Computed values

Formula, Space group, Functional, "Computed direct bandgap E_g,dir (G0W0 with SOC) [eV]", Computed energy difference between the lowest direct and fundamental quasiparticle gaps (G₀W₀ including spin–orbit coupling) [eV]
BaAu2(SO4)4, C2/m, G0W0@r2SCAN (with r2SCAN's spin-orbit coupling added), 4.69, 0.01
cubic perovskite MgRbF3, -, G0W0@r2SCAN (with r2SCAN's spin-orbit coupling added), 12.46, 0.11
BaMgSbH, P4/nmm, G0W0@r2SCAN (with r2SCAN's spin-orbit coupling added), 1.93, 0.19
KGeSiH, P3m1, G0W0@r2SCAN (with r2SCAN's spin-orbit coupling added), 2.47, 0.00
LiCsTeO3, "R3m, #160", G0W0@r2SCAN (with r2SCAN's spin-orbit coupling added), 6.12, 0.00
TlHBr2, "I4/mcm, #140", G0W0@r2SCAN (with r2SCAN's spin-orbit coupling added), 3.61, 0.00
BaS2, C2/c, G0W0@r2SCAN (with r2SCAN's spin-orbit coupling added), 3.54, 0.02
Ba6N3H2I, "P-3m1, #164", G0W0@r2SCAN (with r2SCAN's spin-orbit coupling added), 2.08, 0.03
Ba4ZrB9N9F12, C2, G0W0@r2SCAN (with r2SCAN's spin-orbit coupling added), 6.84, 0.10
KI, "Fm-3m, #225", G0W0@r2SCAN (with r2SCAN's spin-orbit coupling added), 6.27, 0.00
Na5MgSnSb, R3m, G0W0@r2SCAN (with r2SCAN's spin-orbit coupling added), 0.65, 0.14
spinel Al2MgSe4, -, G0W0@r2SCAN (with r2SCAN's spin-orbit coupling added), 3.17, 0.02
KBr3, "R-3m, #166", G0W0@r2SCAN (with r2SCAN's spin-orbit coupling added), 4.38, 0.36
HgSiSe3, "C2221, #20", G0W0@r2SCAN (with r2SCAN's spin-orbit coupling added), 2.29, 0.00
Ba2AsI, "R-3m, #166", G0W0@r2SCAN (with r2SCAN's spin-orbit coupling added), 2.25, 0.00
HgBaO2, "R-3m, #166", G0W0@r2SCAN (with r2SCAN's spin-orbit coupling added), 4.56, 0.00
ZnNH2Cl, "I212121, #24", G0W0@r2SCAN (with r2SCAN's spin-orbit coupling added), 6.64, 0.04